compound, space group, system, theory, longest Ta–X distance (X = first-shell neighbor) [angstrom], strain perpendicular to the (001) plane [%]
orthorhombic V2TaSn, Cmcm, -0.75% biaxial strain parallel to (001), r2SCAN, 3.343, 0.544